Simulation summary

Cd2InPN4 in No. 31 by HSE06 → calculated energy gap 1.47 eV